Calculated properties

Task: estimate the HSE06 on r²SCAN+rVV10 geometries result for Pca2₁ ZrO₂ with Mg on 6.25% and W on 6.25% of the cation sites (stress-free boundary conditions, one quasirandom Zr₂₈Mg₂W₂O₆₄ simulation cell, whole-cell polarization switching that swaps polar and spacer layers) (remark: not checked against measurements; the band's highest image may be no saddle; may be too low, as this method's own top may lie elsewhere; another path to the same state is lower).
Answer: polarisation switching barrier 6.1 meV per formula unit